interface between amorphous B0.6Lu0.4O1.5 and GaN by dielectric-dependent PBE0 (remark: a learned potential made the glass) -> calculated dielectric film band gap (Eg) 7.64 eV
Mo0.75W0.25Te2/PtS2 vdW heterojunction by r2SCAN+rVV10 with HSE06 band edges -> conduction band step from PtS2 to Mo0.75W0.25Te2 0.495 eV
orthorhombic Ga2SrSi2O8 (#62), (100) face by r2SCAN -> surface energy γ 1.00 J m-2
orthorhombic Zr3SiC (#63) by r2SCAN -> average volume per atom 17.3 Å^3/atom
F-43m ZnS(110) on Pnma Sr2Ge(100), fit 2 by r2SCAN+rVV10 -> separation work 1.01 J m-2, shortest nearest-neighbor distance across the interface 2.24 Å, interfacial dipole shift 1.48 eV
cubic MgRh2O4 (100)/tetragonal AgGaS2 (101) stack by r2SCAN+rVV10 -> separation work 1.97 J m-2, shortest nearest-neighbor distance across the interface 1.84 Å, interfacial dipole shift -0.635 eV
t-ZrO2 (100)/tetragonal CaHCl (001) stack by r2SCAN+rVV10 -> separation work 0.334 J m-2, shortest nearest-neighbor distance across the interface 3.00 Å, interfacial dipole shift 0.274 eV
Pnma Ir2Si(001) on I-42d ZnCN2(110) by r2SCAN+rVV10 (remark: this method failed a lab check: work of separation) -> separation work 1.08 J m-2
cubic LuPd (110)/cubic ScPt (110) stack by r2SCAN+rVV10 -> separation work 2.97 J m-2, shortest nearest-neighbor distance across the interface 2.88 Å, contact potential difference Φ(LuPd) − Φ(ScPt) -0.0988 eV
chalcopyrite CaGeN2 (100)/trigonal SiO2 (10-10) stack by r2SCAN+rVV10 -> shortest nearest-neighbor distance across the interface 1.68 Å
Tl (0001) contact to 1L ZrSe2 by r2SCAN+rVV10 -> unrelaxed interfacial cleavage energy 0.611 J m-2, sheet-to-surface distance 2.95 Å, WF of the contact 3.61 eV, vacuum level shift on adding the 2D layer 1.44 eV
Fm-3m Pt(110) on Fd-3m ZnAl2O4(110) by r2SCAN+rVV10 -> shortest nearest-neighbor distance across the interface 2.05 Å, interfacial dipole shift -0.105 eV
SnS/WSi2N4 vdW heterojunction by r2SCAN+rVV10 with HSE06 band edges -> conduction band step from WSi2N4 to SnS 0.0974 eV
monoclinic SrAl4O7 (110)/tetragonal SnO (001) stack by r2SCAN+rVV10 -> separation work 0.572 J m-2, shortest nearest-neighbor distance across the interface 2.17 Å, interfacial dipole shift -0.470 eV
ZnMgS (Zn content 43.75%)/Zn0.5625Mg0.4375S0.5625Se0.4375, (001) orientation, at the in-plane lattice constant of GaAs by HSE06 + spin-orbit coupling -> conduction band step from Zn0.4375Mg0.5625S to Zn0.5625Mg0.4375S0.5625Se0.4375 -0.147 eV, valence band step from Zn0.5625Mg0.4375S0.5625Se0.4375 to Zn0.4375Mg0.5625S -0.459 eV, calculated energy gap of Zn0.4375Mg0.5625S 3.78 eV, calculated energy gap of Zn0.5625Mg0.4375S0.5625Se0.4375 3.17 eV
rhombohedral BaGeF6 (11-20)/rhombohedral KLaTe2 (0001) heterostructure by r2SCAN+rVV10 with HSE06 band edges -> valence band step from KLaTe2 to BaGeF6 -7.97 eV, conduction band step from KLaTe2 to BaGeF6 -1.37 eV
PbI2 on PtSeTe by r2SCAN+rVV10 -> binding energy Eb 10.7 meV/Å^2, separation between the two sheets 3.81 Å, dipole-induced potential step at the interface -0.0476 eV
sillenite-type Bi12SiO20 (100)/tetragonal CaMoO4 (001) heterostructure by r2SCAN+rVV10 with HSE06 band edges -> valence band step from CaMoO4 to Bi12SiO20 1.02 eV, conduction band step from CaMoO4 to Bi12SiO20 -0.430 eV
Pd(001) on MgAl2O4(001) (spinel structure) by r2SCAN+rVV10 -> separation between the metal and substrate slabs 2.32 Å
P63/mmc V2AlC(0001) on Cm AlGa3N4(010) [wurtzite (11-20)] by r2SCAN+rVV10 -> shortest nearest-neighbor distance across the interface 2.17 Å, interfacial dipole shift 1.44 eV
Mo/InGaAs2 (110) by r2SCAN -> specific interfacial energy 1.34 J m-2
Ti (0001) contact to 1L PdSe2 by r2SCAN+rVV10 (remark: the sheet didn't stay whole) -> unrelaxed interfacial cleavage energy 5.18 J m-2, sheet-to-surface distance 2.02 Å, WF of the contact 4.64 eV, vacuum level shift on adding the 2D layer 0.542 eV
face-centered cubic Pt (111) contact to hexagonal perovskite Ba5Ta4O15 (0001), lattice match 2 by r2SCAN+rVV10 with HSE06 band edges (remark: this method failed a lab check: a barrier's change between two metals on one substrate) -> Schottky barrier height for electrons 2.73 eV, Schottky barrier height for holes 1.62 eV
orthorhombic ZrPtGe (100)/anti-ThCr2Si2-type Gd2BiO2 (001) stack by r2SCAN+rVV10 -> separation work 3.33 J m-2, shortest nearest-neighbor distance across the interface 2.76 Å, contact potential difference Φ(ZrPtGe) − Φ(Gd2BiO2) -1.46 eV
monoclinic MoO2 (10-1)/rhombohedral MgPdF6 (01-12) stack by r2SCAN+rVV10 (remark: this method failed a lab check: work of separation) -> separation work 1.34 J m-2
Fm-3m YSe(100) on Pnma Bi2S3(100) by r2SCAN+rVV10 (remark: this method failed a lab check: work of separation) -> separation work 1.22 J m-2
tetragonal CuMnAs (001) contact to orthorhombic InSbS3 (001) by r2SCAN+rVV10 with HSE06 band edges (remark: this method failed a lab check: a barrier's change between two metals on one substrate) -> Schottky barrier height for electrons 0.530 eV, Schottky barrier height for holes 1.62 eV
Fm-3m Pt(111) on Fm-3m Na2Se(111) by r2SCAN+rVV10 with HSE06 band edges (remark: this method failed a lab check: a barrier's change between two metals on one substrate) -> Schottky barrier height for electrons 0.583 eV, Schottky barrier height for holes 2.36 eV
Fm-3m MgO(100) on C2/m As2Te3(100) by r2SCAN+rVV10 with HSE06 band edges -> valence band step from As2Te3 to MgO -1.43 eV, conduction band step from As2Te3 to MgO 4.60 eV
3C-Ag (111) contact to hexagonal Si3N4 (10-10), lattice match 3 by r2SCAN+rVV10 with HSE06 band edges (remark: this method failed a lab check: a barrier's change between two metals on one substrate) -> Schottky barrier height for electrons 4.30 eV, Schottky barrier height for holes 1.49 eV
cubic TiN (100)/InSe (0001) [P6_3/mmc] stack by r2SCAN+rVV10 -> shortest nearest-neighbor distance across the interface 3.01 Å, interfacial dipole shift -1.33 eV
orthorhombic LiC (011)/tetragonal Rb2HgO2 (001) heterostructure by r2SCAN+rVV10 with HSE06 band edges -> valence band step from Rb2HgO2 to LiC -0.418 eV, conduction band step from Rb2HgO2 to LiC 0.832 eV